hydroxylated (101) face of α-cristobalite SiO₂ with 4.9 OH nm⁻² present as single silanols, band of the umbrella of CH3 bonded to Si (mixed with the rock of CH3 bonded to N; 2 modes per cell) at the reacting site after the step O-H* + SiMe2(NMe2)2 → O-SiMe2(NMe2)* + HNMe2, 1.6 nm² cell | r²SCAN+rVV10 (remark: the product may have lower forms) | share of the named motion in the band 64 %
hydroxylated α-Al2O3(0001), with 15.3 bridging OH per nm², band of the Al-O stretch of OH bonded to two Al (mixed with the motion of the slab's own bonds; one mode per cell) at the reacting site after the step O-H* + SiMe2(NMe2)2 → O-SiMe2(NMe2)* + HNMe2, 1.4 nm² cell | r²SCAN+rVV10 (remark: the product may have lower forms; less sure, as it couples to atoms that were held) | share of the named motion in the band 40 %
bare silicon (001) surface with a 2×1 reconstruction, band of the twist of SiH2 bonded to Ge and Si (mixed with the wag of SiH2 bonded to Ge and Si; one mode per cell) at the reacting site after the step Si2H6(g) → Si2H5* + H* (at the two atoms of one dimer (bare Si and bare Ge)), 2.4 nm² cell | r²SCAN+rVV10 (remark: the product may have lower forms) | share of the named motion in the band 44 %